Task: estimate the optB88-vdW result for Cd$_4$SnSiO$_8$ (P2/m, no. 10).
Answer: hole mass (harmonic mean over directions) 4.913 m_e

Q: What does r2SCAN0 give for H4MnAs3NS6 (R3) (+2.25% biaxial strain in the (0001) plane)?
A: The largest spin moment on one atom is 4.616 μB.

Task: estimate the SevenNet-l3i5 (machine-learned potential) result for the Pd-Al compound Pd$_3$Al$_7$ (Im-3m, no. 229).
Answer: longitudinal speed of sound in a polycrystal 5.563 km/s, transverse speed of sound in a polycrystal 2.215 km/s and elastic Debye temperature 290.2 K

Q: What does r²SCAN give for HFeOSe (Pm) (-2% biaxial strain in the (010) plane)?
A: The volume is 13.5 Å³/atom.

Q: What does r²SCAN give for Rb$_4$BeAsP (Cm, no. 8)?
A: The volume is 37.4 Å³/atom.

Q: What does GGA-PBEsol give for the barium manganese fluoride BaMn$_2$F$_6$ (P-31m, no. 162) (remark: doubtful)?
A: The calculated band gap is 1.94 eV.

Q: What does PET-MAD-S 1.6+D3(BJ) (machine-learned potential) give for C$_5$P$_4$ (R3c, no. 161) (remark: without LO-TO splitting)?
A: The highest zone-center phonon is 1596 cm-1.

Task: estimate the r2SCAN+rVV10 result for SnC6Si (Amm2) (-2% uniaxial strain along [010]).
Answer: volume 15.5 Å³/atom